First-principles data

formula & system & theory & remark & result \\
\hline
hydroxyl-covered (-111) face of monoclinic-phase HfO$_2$ with 2.3 singly coordinated and 2.3 bridging OH species per nm² & reaction [C4H9S]* + HfCl4 → Cl* + [C4H9S]HfCl3 at a full inhibitor layer of butanethiol (bound by BuSH + OH* → C4H9S* + H2O; 3.8 per nm²), less one molecule per cell,, 1.31 nm² cell & optB88-vdW//r²SCAN+rVV10 & not checked against measurements & reaction energy between isolated reactants and isolated products 0.70 eV \\
amorphous SiO$_2$ with 4.1 OH per 100 Å² of surface & reaction O-H* + RuCpEt(CO)2 → O-Ru(C5H5)(CO)2* + C2H6 (RuCpEt(CO)2 = dicarbonyl(cyclopentadienyl)(ethyl)ruthenium) at a full inhibitor layer of bis(dimethylamino)dimethylsilane (bound by SiMe2(NMe2)2 + H* → SiC4H12N* + C2H7N; 2.1 per nm²), less one molecule per cell,, 1.45 nm² cell, gas at 10 Pa & transition-state theory on HSE06-D3(BJ)//r²SCAN+rVV10 & not checked against measurements; one patch of a glass that a learned potential made; the reference layer relaxed to a lower form; the slab has a lower form; with estimated vibrations & Arrhenius activation energy at 250 °C, relative to the adsorbed state 1.85 eV; decadic logarithm of the rate coefficient in s⁻¹ for reaction out of the adsorbed state at 250 °C -5.0; log10(k$_{rev}$/s⁻¹) at 250 °C -5.1; E$_a$ for desorption of the gaseous product (Arrhenius, 250 °C) 0.14 eV; 250 °C desorption rate constant of the gaseous product, as log10(k/s⁻¹) 12.6; log10 of the reactive sticking coefficient at 250 °C -16.0 \\
clean (100)-oriented TiN surface & inhibitor layer of phenylphosphonic acid (bound by PhPO3H2 → PC6H6O3* + ½ H2), 1.78 nm² cell, 0.6 molecules per nm² & r²SCAN+rVV10 & its electronic state is in doubt & electronic work function (eWF) 2.82 eV \\
Ru(0001) + (2×2)-O_hcp at θ = 1/4 & reaction HfCl4 → HfCl3* + Cl* at a full inhibitor layer of (dimethylamino)trimethylsilane (bound by SiMe3(NMe2) → SiC3H9* + C2H6N*; 1.1 per nm²), 1.76 nm² cell & optB88-vdW//r²SCAN+rVV10 & not checked against measurements & transition-state energy relative to the separated reactants -1.63 eV; barrier height measured from the adsorbed state 0.29 eV; ΔE‡ shift of the TS level by the inhibitor (inhibited − uninhibited, best site on each) 0.27 eV; ΔE$_r$ for forming the adsorbed products from the non-interacting reactants -1.65 eV \\
clean W(110) surface & reaction [C7H5O2]* + MoCl5 → Cl* + [C7H5O2]MoCl4* at a full inhibitor layer of benzoic acid (bound by PhCOOH → C7H5O2* + ½ H2; 2.0 per nm²), 1.48 nm² cell & r²SCAN+rVV10 & not checked against measurements; from a constrained structure, not a true saddle & transition-state energy relative to the separated reactants -1.23 eV; barrier height measured from the adsorbed state 0.69 eV \\